Computed values

MnPt₂Al (#225) was studied in revPBE (remark: doubtful: it includes the strain energy of another functional's geometry), where its E_f equals -0.7 eV atom⁻¹.
Within rSCAN, Ta₃NbN₄O₄ (#8) is found to have an E_f of -2.1 eV atom⁻¹.